According to GFN1-xTB (tight binding), W$_{4}$Se$_{7}$Te in P3m1, No. 156 (+2% biaxial strain in the (0001) plane) has a calculated band gap of 0.87 eV.

According to LDA, Bi$_{2}$Na$_{2}$S$_{3}$Se in Imm2, No. 44 has a calculated band gap of 0.60 eV.

At the SCAN level, IrCuAl3 in P3m1 shows a calculated band gap of 0.00 eV.

At the HSE03 level, SnCu$_{2}$S$_{3}$ in Cc, No. 9 shows a calculated band gap of 0.37 eV.

At the GW (G0W0 from PBEsol) level, RbCl in Fm$\bar{3}$m, No. 225 (on the lattice of KCl) shows a calculated band gap of 8.18 eV. Experiment gives unstrained RbCl (NaCl type, Fm-3m) a band gap of 8.2 eV.

At the PBE+U level, HoB$_{2}$ in P6/mmm, No. 191 (+1% biaxial strain in the (0001) plane) shows a calculated band gap of 0.00 eV.

At the r²SCAN level, GaAl2PAs2 in Cm (-2.25% biaxial strain in the (001) plane, other dimensions held) shows a calculated band gap of 1.56 eV.

At the r²SCAN level, TbAs in Fm$\bar{3}$m, No. 225 (+1% uniaxial strain along [110]) shows a calculated band gap of 0.00 eV.

According to PBE, Ag$_{4}$CaSb$_{2}$ in R$\bar{3}$m, No. 166 (on the lattice of CaAg4Bi2) has a calculated band gap of 0.00 eV.

According to GLLB-SC, GeBi$_{3}$SbS$_{7}$ in P3m1, No. 156 has a calculated band gap of 1.17 eV.

According to PBE+D3(BJ), WMoTe4 in Pm (+2% biaxial strain in the (001) plane) has a calculated band gap of 0.00 eV.

At the GW (G0W0 from PBEsol) level, ZnCl$_{2}$ in R$\bar{3}$m, No. 166 (at 1.5 GPa) shows a calculated band gap of 6.22 eV.